amorphous In-Ga-O with In:Ga = 1:1, In atom (bonded to 5 O at 2.09 to 2.26 Å), quenched, defect-free, sample ID 3 by r2SCAN with semicore states (remark: such values missed their lab check, which had only other elements; a learned potential made the glass; the sign means little, as η is near 1) -> ¹¹⁵In NMR quadrupolar coupling parameter C_Q 228 MHz
am-InGaZnO4, In atom (bonded to 5 O; 3.30 Å from the defect) at an O vacancy holding one H (charge +1; as H on metal; the missing O was bonded to 1 Ga and 2 Zn; nearest metals Zn at 1.9 Å, Zn at 2.1 Å, Ga at 2.1 Å, Zn at 2.8 Å and In at 3.3 Å) by DFT (r2SCAN) (remark: such values missed their lab check, which had only other elements; a learned potential made the glass; includes a lasting rearrangement of the glass) -> ¹¹⁵In NMR quadrupolar coupling parameter C_Q -230 MHz, EFG asymmetry parameter η 0.32
amorphous In-Ga-O with In:Ga = 3:1, In atom (bonded to 6 O; 2.70 Å from the defect) at interstitial H (charge +1; as a hydroxyl; nearest metals In at 2.5 Å, In at 2.7 Å, In at 2.7 Å, In at 2.9 Å and In at 3.0 Å) by LAK on r2SCAN geometries (remark: such values missed their lab check, which had only other elements; a learned potential made the glass; includes a lasting rearrangement of the glass; the sign means little, as η is near 1) -> ¹¹⁵In NMR quadrupolar coupling parameter C_Q -249 MHz
amorphous In-Ga-Zn oxide (In:Ga:Zn = 3:1:2), In atom (bonded to 5 O; 3.79 Å from the defect) at an O vacancy (charge +2; the missing O was bonded to 3 In and 1 Zn; nearest metals Zn at 1.9 Å, In at 1.9 Å, In at 2.6 Å, In at 2.9 Å and In at 3.0 Å) by DFT (r2SCAN) (remark: such values missed their lab check, which had only other elements; a learned potential made the glass) -> ¹¹⁵In NMR quadrupolar coupling parameter C_Q -313 MHz, EFG asymmetry parameter η 0.61
amorphous In-Zn-O with In:Zn = 5:1, In atom (bonded to 5 O; to 4 O without the defect; 2.43 Å from the defect) at interstitial H (charge -1; as a hydroxyl; nearest metals In at 2.4 Å, In at 2.6 Å, In at 2.6 Å, In at 2.9 Å and In at 3.0 Å) by LAK on r2SCAN geometries (remark: such values missed their lab check, which had only other elements; a learned potential made the glass; it may ionize in a larger cell; metals trap two of the electrons, and in HSE06 such forms are almost never as stable as charge +1; includes a lasting rearrangement of the glass) -> ¹¹⁵In NMR quadrupolar coupling parameter C_Q -240 MHz
amorphous indium gallium zinc oxide with an atomic ratio of In:Ga:Zn = 2:2:1, In atom (bonded to 5 O; 3.12 Å from the defect) at interstitial H (charge -1; as H on metal; nearest metals In at 1.7 Å, In at 3.1 Å, In at 3.2 Å, Ga at 3.4 Å and Ga at 3.5 Å) by LAK on r2SCAN geometries (remark: such values missed their lab check, which had only other elements; a learned potential made the glass; usually not the lowest form at this charge; includes a lasting rearrangement of the glass) -> ¹¹⁵In NMR quadrupolar coupling parameter C_Q -243 MHz
amorphous indium gallium zinc oxide with an atomic ratio of In:Ga:Zn = 5:1:6, In atom (bonded to 5 O; 3.95 Å from the defect) at interstitial H (charge +1; as a hydroxyl; nearest metals Zn at 2.4 Å, Zn at 2.4 Å, In at 2.5 Å, Zn at 2.8 Å and In at 2.9 Å) by LAK on r2SCAN geometries (remark: such values missed their lab check, which had only other elements; a learned potential made the glass) -> ¹¹⁵In NMR quadrupolar coupling parameter C_Q 191 MHz
amorphous indium gallium zinc oxide with an atomic ratio of In:Ga:Zn = 5:1:3, In atom (bonded to 6 O; 2.60 Å from the defect) at interstitial H (charge -1; as a hydroxyl; nearest metals In at 2.4 Å, In at 2.6 Å, In at 2.6 Å, Ga at 2.7 Å and In at 3.0 Å) by LAK on r2SCAN geometries (remark: such values missed their lab check, which had only other elements; a learned potential made the glass; the structure isn't a minimum in HSE06; it may ionize in a larger cell; metals trap two of the electrons, and in HSE06 such forms are almost never as stable as charge +1) -> ¹¹⁵In NMR quadrupolar coupling parameter C_Q 194 MHz
amorphous indium gallium zinc oxide with an atomic ratio of In:Ga:Zn = 2:1:1, In atom (bonded to 6 O at 2.05 to 2.31 Å), quenched, defect-free, sample ID 7 by r2SCAN with semicore states (remark: such values missed their lab check, which had only other elements; a learned potential made the glass) -> ¹¹⁵In NMR quadrupolar coupling parameter C_Q -299 MHz
amorphous In-Ga-Zn oxide (In:Ga:Zn = 4:2:3), In atom (bonded to 5 O; to 6 O without the defect; 2.06 Å from the defect) at an O vacancy (charge 0; the missing O was bonded to 2 In and 2 Zn; nearest metals In at 2.1 Å, Zn at 2.1 Å, Zn at 2.6 Å, In at 3.2 Å and In at 3.5 Å) by DFT (r2SCAN) (remark: such values missed their lab check, which had only other elements; a learned potential made the glass; it may ionize in a larger cell; includes a lasting rearrangement of the glass) -> ¹¹⁵In NMR quadrupolar coupling parameter C_Q 345 MHz, EFG asymmetry parameter η 0.19
amorphous In-Ga-Zn oxide (In:Ga:Zn = 2:1:2), In atom (bonded to 5 O at 2.09 to 2.27 Å), defect-free, quenched sample 1 by HSE06 on r2SCAN geometries (remark: such values missed their lab check, which had only other elements; a learned potential made the glass) -> ¹¹⁵In NMR quadrupolar coupling parameter C_Q 313 MHz
amorphous indium gallium zinc oxide with an atomic ratio of In:Ga:Zn = 4:1:1, In atom (bonded to 5 O at 2.05 to 2.16 Å), quenched, defect-free, sample ID 3 by HSE06 on r2SCAN geometries (remark: such values missed their lab check, which had only other elements; a learned potential made the glass) -> ¹¹⁵In NMR quadrupolar coupling parameter C_Q 193 MHz